SrIr2B2 (space group Fddd), neutral missing Sr atom, supercell size: 30 atoms, reference: pure elements by r2SCAN+SOC (remark: doubtful: it includes the strain energy of another functional's geometry) → formation energy 3.56 eV
NaBiZr2O6 (space group C2/m), neutral missing O atom (3-fold site), supercell size: 30 atoms, reference: pure elements by vdW-DF-C09 (remark: doubtful: it includes the strain energy of another functional's geometry) → formation energy 4.79 eV
La2Ag3Zn4In (space group P-4m2), neutral La antisite on the Ag site (4-fold site), supercell size: 30 atoms, reference: pure elements by DFT-HSE06 (remark: doubtful: it includes the strain energy of another functional's geometry) → formation energy 0.96 eV
HfTiSnS6 (space group Cm), neutral F interstitial, supercell size: 27 atoms, reference: pure elements by rev-vdW-DF2 (remark: doubtful: it includes the strain energy of another functional's geometry) → formation energy -2.09 eV
Ta5Rh (space group Cmmm), neutral missing Ta atom (next to 8 Ta), in the tantalum-rich limit, using a cell of 36 atoms by SevenNet-l3i5 (machine-learned potential) → formation energy 1.94 eV
Ti3Al7 (space group P-1), neutral Al antisite on the Ti site (next to 10 Al and 2 Ti), in the aluminum-rich limit, using a cell of 30 atoms by DFT-HSE06 (remark: doubtful: it includes the strain energy of another functional's geometry) → formation energy 0.10 eV
CaLaPt4 (space group F-43m), neutral missing Ca atom, supercell size: 24 atoms, reference: pure elements by MACE-MPA-0 (machine-learned potential) → formation energy 1.64 eV
K2CaSn2S4 (space group C2/m), neutral missing S atom (5-fold site), supercell size: 27 atoms, reference: pure elements by DFT-PBEsol → formation energy 2.59 eV